Simulation summary

formula, symmetry, method, average altermagnetic spin splitting (HSE06) [eV]
NaNiPO4, Fdd2, HSE06, 0.048